First-principles data

Task: estimate the transition-state theory on RPBE//r²SCAN+rVV10 result for the reaction H* + H* → H2(g) (recombinative desorption) with one atom from each of two neighbouring top atoms that aren't dimerised (GeH-H and GeH-H) on H-covered Si(001)-2×1 (2.36 nm² cell) (remark: r2SCAN+rVV10 missed its lab check on barriers; a lower path may exist).
Answer: common logarithm of the reaction rate constant over the barrier (s⁻¹) at T = 400 °C 1.1, common logarithm of the reaction rate constant over the barrier (s⁻¹) at T = 600 °C 4.4, common logarithm of the reaction rate constant over the barrier (s⁻¹) at T = 800 °C 6.5 and common logarithm of the reaction rate constant over the barrier (s⁻¹) at T = 1000 °C 8.0

Q: What does transition-state theory on rev-vdW-DF2//r²SCAN+rVV10 give for the reaction O-ZrCl3* + NH3 → O-ZrCl2(NH2)* + HCl (co-reactant's ligand exchange; following O-H* + ZrCl4 → O-ZrCl3* + HCl; the grafted Zr is bonded to one O and one OH of the surface) on α-cristobalite SiO2(101) with single silanols (one OH per surface Si) at 4.9 per nm² (1.63 nm² simulation cell) (remark: r2SCAN+rVV10 missed its lab check on barriers; the products lie above the transition state)?
A: The base-10 logarithm of the rate constant (s⁻¹) at 400 °C, with the adsorbed state as the initial state is 1.7.